{"compound": "SnSr4O6", "space_group": "R-3c, #167", "system": "ion: Mn4+", "method": "r2SCAN+U, scaled to measurement", "Mn⁴⁺ R-line energy (r²SCAN+U) [eV]": 1.80}